La5Pt6In11 (Cmmm)
functional: r2SCAN
per-atom electron population of the occupied In(5s) states: 1.1
EF-referenced center of mass of the occupied In 5s partial DOS: -6.02 eV
per-atom electron population of the occupied In(5p) states: 2.0
EF-referenced center of mass of the occupied In 5p partial DOS: -3.10 eV

Tl5Br2F3 (C2/m)
functional: r²SCAN+rVV10
per-atom electron population of the occupied Tl(6s) states: 1.8
mean energy of the filled thallium 6s states measured from the valence band edge: -3.34 eV
per-atom electron population of the occupied Tl(6p) states: 0.7
mean energy of the filled thallium 6p states measured from the valence band edge: -3.09 eV
per-atom electron population of the occupied Br(4p) states: 5.4
mean energy of the filled bromine 4p states measured from the valence band edge: -1.46 eV

La2CoGa intermetallic (Cmcm)
functional: r2SCAN
per-atom electron population of the occupied Ga(4s) states: 1.3
EF-referenced center of mass of the occupied Ga 4s partial DOS: -6.01 eV
per-atom electron population of the occupied Ga(4p) states: 2.2
EF-referenced center of mass of the occupied Ga 4p partial DOS: -1.35 eV

C30H36B2O4 (P-1)
functional: r²SCAN+rVV10
per-atom electron population of the occupied O(2p) states: 4.6
mean energy of the filled oxygen 2p states measured from the valence band edge: -5.29 eV

lanthanum iron cobalt silicide (LaFeCoSi2) (I-4m2)
functional: r2SCAN
per-atom electron population of the occupied La(5d) states: 2.3
EF-referenced center of mass of the occupied La 5d partial DOS: -2.81 eV
per-atom electron population of the occupied La(4f) states: 0.2
EF-referenced center of mass of the occupied La 4f partial DOS: -1.95 eV
per-atom electron population of the occupied Fe(3d) states: 7.0
EF-referenced center of mass of the occupied Fe 3d partial DOS: -1.93 eV

BaAuInAl2 intermetallic (I4mm)
functional: r2SCAN
per-atom electron population of the occupied In(5p) states: 2.5
EF-referenced center of mass of the occupied In 5p partial DOS: -2.39 eV
per-atom electron population of the occupied Al(3p) states: 2.3
EF-referenced center of mass of the occupied Al 3p partial DOS: -3.01 eV

strontium bismuth aluminum oxide (Sr6Bi2Al12O27) (R3)
functional: r2SCAN
per-atom electron population of the occupied Bi(6s) states: 1.7
mean energy of the filled bismuth 6s states measured from the valence band edge: -8.09 eV
per-atom electron population of the occupied Bi(6p) states: 1.4
mean energy of the filled bismuth 6p states measured from the valence band edge: -2.92 eV
per-atom electron population of the occupied Al(3p) states: 0.7
mean energy of the filled aluminum 3p states measured from the valence band edge: -3.48 eV

NbRh6In5 intermetallic (Cmmm)
functional: r2SCAN
per-atom electron population of the occupied Nb(4d) states: 3.9
EF-referenced center of mass of the occupied Nb 4d partial DOS: -3.54 eV
per-atom electron population of the occupied Rh(4d) states: 8.4
EF-referenced center of mass of the occupied Rh 4d partial DOS: -2.74 eV
per-atom electron population of the occupied In(5s) states: 1.0
EF-referenced center of mass of the occupied In 5s partial DOS: -7.05 eV

thallium cadmium molybdenum fluoride (TlCdMoF7) (Cmcm)
functional: r²SCAN+U
per-atom electron population of the occupied Tl(6s) states: 1.9
mean energy of the filled thallium 6s states measured from the valence band edge: -2.72 eV
per-atom electron population of the occupied Tl(6p) states: 0.3
mean energy of the filled thallium 6p states measured from the valence band edge: -4.17 eV
per-atom electron population of the occupied Cd(4d) states: 9.9
mean energy of the filled cadmium 4d states measured from the valence band edge: -6.58 eV

AcCoSn2 intermetallic (Cmcm)
functional: r2SCAN
per-atom electron population of the occupied Sn(5s) states: 1.3
EF-referenced center of mass of the occupied Sn 5s partial DOS: -7.66 eV
per-atom electron population of the occupied Sn(5p) states: 2.8
EF-referenced center of mass of the occupied Sn 5p partial DOS: -2.82 eV

orthorhombic lanthanum cuprate
functional: r²SCAN+U
per-atom electron population of the occupied La(5d) states: 1.2
mean energy of the filled lanthanum 5d states measured from the valence band edge: -2.82 eV
per-atom electron population of the occupied La(4f) states: 0.2
mean energy of the filled lanthanum 4f states measured from the valence band edge: -1.97 eV
per-atom electron population of the occupied Cu(3d) states: 9.2
mean energy of the filled copper 3d states measured from the valence band edge: -3.49 eV

radium strontium titanium oxide (RaSr3Ti4O12) (P4/mmm)
functional: r2SCAN
per-atom electron population of the occupied Ti(3d) states: 2.0
mean energy of the filled titanium 3d states measured from the valence band edge: -3.24 eV
per-atom electron population of the occupied O(2p) states: 5.1
mean energy of the filled oxygen 2p states measured from the valence band edge: -2.19 eV

calcium lead chloride (CaPb2Cl6) (P42/mnm)
functional: r²SCAN+rVV10
per-atom electron population of the occupied Pb(6s) states: 2.0
mean energy of the filled lead 6s states measured from the valence band edge: -5.93 eV
per-atom electron population of the occupied Pb(6p) states: 1.2
per-atom electron population of the occupied Cl(3p) states: 5.6
mean energy of the filled chlorine 3p states measured from the valence band edge: -1.94 eV

Zr2CSe (R-3m)
functional: r2SCAN
per-atom electron population of the occupied Zr(4d) states: 2.9
EF-referenced center of mass of the occupied Zr 4d partial DOS: -3.55 eV
per-atom electron population of the occupied C(2p) states: 3.3
EF-referenced center of mass of the occupied C 2p partial DOS: -3.62 eV
per-atom electron population of the occupied Se(4p) states: 4.6
EF-referenced center of mass of the occupied Se 4p partial DOS: -4.71 eV

Y2ScMgC (P4/mmm)
functional: r2SCAN
per-atom electron population of the occupied Y(4d) states: 2.2
EF-referenced center of mass of the occupied Y 4d partial DOS: -1.32 eV
per-atom electron population of the occupied Sc(3d) states: 1.7
EF-referenced center of mass of the occupied Sc 3d partial DOS: -1.28 eV
per-atom electron population of the occupied C(2p) states: 3.5
EF-referenced center of mass of the occupied C 2p partial DOS: -1.95 eV

copper diselenide (CuSe2) (C2/m)
functional: r2SCAN
per-atom electron population of the occupied Cu(3d) states: 9.6
EF-referenced center of mass of the occupied Cu 3d partial DOS: -2.80 eV
per-atom electron population of the occupied Se(4p) states: 4.4
EF-referenced center of mass of the occupied Se 4p partial DOS: -3.78 eV

RaSiH6 (R-3m)
functional: r2SCAN
per-atom electron population of the occupied Si(3p) states: 2.7
mean energy of the filled silicon 3p states measured from the valence band edge: -3.80 eV
per-atom electron population of the occupied H(1s) states: 1.3
mean energy of the filled hydrogen 1s states measured from the valence band edge: -2.75 eV

SrLaGa3 intermetallic (Cmcm)
functional: r2SCAN
per-atom electron population of the occupied Ga(4p) states: 2.4
EF-referenced center of mass of the occupied Ga 4p partial DOS: -1.90 eV

strontium palladium gallium germanide (Sr2PdGa3Ge4) (P-4m2)
functional: r2SCAN
per-atom electron population of the occupied Pd(4d) states: 9.4
EF-referenced center of mass of the occupied Pd 4d partial DOS: -3.13 eV
per-atom electron population of the occupied Ga(4s) states: 1.1
EF-referenced center of mass of the occupied Ga 4s partial DOS: -7.08 eV
per-atom electron population of the occupied Ga(4p) states: 2.2
EF-referenced center of mass of the occupied Ga 4p partial DOS: -4.34 eV

C21H15FO2 (P21)
functional: r²SCAN+rVV10
per-atom electron population of the occupied C(2p) states: 2.8
mean energy of the filled carbon 2p states measured from the valence band edge: -4.48 eV
per-atom electron population of the occupied H(1s) states: 0.7
mean energy of the filled hydrogen 1s states measured from the valence band edge: -5.33 eV
per-atom electron population of the occupied O(2p) states: 4.4
mean energy of the filled oxygen 2p states measured from the valence band edge: -3.97 eV

Er3Fe4Ge4 (Immm)
functional: r2SCAN
per-atom electron population of the occupied Ge(4p) states: 3.2
EF-referenced center of mass of the occupied Ge 4p partial DOS: -3.12 eV

Pd2Pt8In intermetallic (C2/m)
functional: r2SCAN
per-atom electron population of the occupied Pd(4d) states: 9.2
EF-referenced center of mass of the occupied Pd 4d partial DOS: -2.70 eV
per-atom electron population of the occupied Pt(5d) states: 9.0
EF-referenced center of mass of the occupied Pt 5d partial DOS: -3.22 eV
per-atom electron population of the occupied In(5s) states: 1.1
EF-referenced center of mass of the occupied In 5s partial DOS: -7.24 eV

C8H12N2NiO4S (Pmc21)
functional: r²SCAN+rVV10
per-atom electron population of the occupied N(2p) states: 4.1
mean energy of the filled nitrogen 2p states measured from the valence band edge: -5.49 eV
per-atom electron population of the occupied H(1s) states: 0.6
mean energy of the filled hydrogen 1s states measured from the valence band edge: -5.77 eV
per-atom electron population of the occupied Ni(3d) states: 8.3
mean energy of the filled nickel 3d states measured from the valence band edge: -1.33 eV

queitite (Pb4Zn2Si3O11(SO4))
functional: r2SCAN
per-atom electron population of the occupied Pb(6s) states: 1.9
mean energy of the filled lead 6s states measured from the valence band edge: -5.19 eV
per-atom electron population of the occupied Pb(6p) states: 0.9
mean energy of the filled lead 6p states measured from the valence band edge: -3.32 eV
per-atom electron population of the occupied Zn(3d) states: 9.9
mean energy of the filled zinc 3d states measured from the valence band edge: -4.29 eV